Computed values

Q: What does r2SCAN+rVV10 give for a freestanding (111)-oriented HfO2 thin film 10 cation layers thick, cut from the ferroelectric orthorhombic Pca2_1 phase (polar along c, both faces bare) (remark: not checked against measurements)?
A: The interlayer spacing between cation layers 1 and 2 (numbered from the positively polarized surface) is 2.944 angstrom, the interlayer spacing between cation layers 2 and 3 (numbered from the positively polarized surface) is 2.957 angstrom, the interlayer spacing between cation layers 3 and 4 (numbered from the positively polarized surface) is 2.958 angstrom, the interlayer spacing between cation layers 4 and 5 (numbered from the positively polarized surface) is 2.958 angstrom, the interlayer spacing between cation layers 5 and 6 (numbered from the positively polarized surface) is 2.958 angstrom and the interlayer spacing between cation layers 6 and 7 (numbered from the positively polarized surface) is 2.959 angstrom.

Q: What does r2SCAN+rVV10 give for an unsupported (10-10) slab of corundum-type α-Al2O3 (space group R-3c) containing 12 cation layers (Miller indices refer to a 4.8 × 4.8 × 13.0 Å cell, 2 O per 62 Å² cell on each surface replaced by 2 F each) (remark: not checked against measurements)?
A: The distance between cation planes 1 and 2, counting inward from the surface (average of top and bottom faces) is 1.329 angstrom, the distance between cation planes 2 and 3, counting inward from the surface (average of top and bottom faces) is 1.423 angstrom, the distance between cation planes 3 and 4, counting inward from the surface (average of top and bottom faces) is 1.350 angstrom, the distance between cation planes 4 and 5, counting inward from the surface (average of top and bottom faces) is 1.379 angstrom, the distance between cation planes 5 and 6, counting inward from the surface (average of top and bottom faces) is 1.365 angstrom and the distance between cation planes 6 and 7, counting inward from the surface (average of top and bottom faces) is 1.375 angstrom.

Task: estimate the r2SCAN+rVV10 result for a substrate-free ZrO2 film 5 cation layers thick, cut parallel to the (211) plane of the antipolar Pbca crystal (indexed with a = 10.1 Å, b = 5.3 Å, c = 5.1 Å, clean slab biaxially strained by -3%) (remark: not checked against measurements).
Answer: distance between cation planes 1 and 2, counting inward from the surface (average of top and bottom faces) 3.095 angstrom and distance between cation planes 2 and 3, counting inward from the surface (average of top and bottom faces) 3.044 angstrom

Q: What does r2SCAN+rVV10 give for a freestanding (001)-oriented rutile GeO2 (P42/mnm) film 10 cation layers thick (2×2 supercell, 4 H2O adsorbed on each surface per 78 Å² cell) (remark: not checked against measurements)?
A: The distance between cation planes 1 and 2, counting inward from the surface (average of top and bottom faces) is 1.297 angstrom, the distance between cation planes 2 and 3, counting inward from the surface (average of top and bottom faces) is 1.515 angstrom, the distance between cation planes 3 and 4, counting inward from the surface (average of top and bottom faces) is 1.395 angstrom, the distance between cation planes 4 and 5, counting inward from the surface (average of top and bottom faces) is 1.466 angstrom and the distance between cation planes 5 and 6, counting inward from the surface (average of top and bottom faces) is 1.414 angstrom.

Q: What does r2SCAN+rVV10 give for an isolated TiO2(100) slab of 6 cation planes built from the α-PbO2-like Pbcn phase (hkl in the 4.5 × 5.5 × 4.9 Å cell setting, 3 H2O/27 Å² adsorbed on each face) (remark: not checked against measurements)?
A: The distance between cation planes 1 and 2, counting inward from the surface (average of top and bottom faces) is 2.275 angstrom, the distance between cation planes 2 and 3, counting inward from the surface (average of top and bottom faces) is 2.262 angstrom and the distance between cation planes 3 and 4, counting inward from the surface (average of top and bottom faces) is 2.265 angstrom.